We ran DFT (r2SCAN) on an H atom (neighbours In at 2.30 Å (which has 5 O); nearest O at 2.24 and 2.29 Å) with the most spin in its sphere at interstitial H (charge 0; as H on metal; nearest metals In at 2.3 Å, In at 2.5 Å, In at 2.6 Å, Ga at 2.7 Å and In at 2.8 Å) in amorphous InGaZnO4 of low density (4.75 g/cm³) (remark: a learned potential made the glass; the structure isn't a minimum in HSE06; this form is never the stable one in HSE06) and found that its s-like net spin within the atom's PAW radius is 0.302 electrons.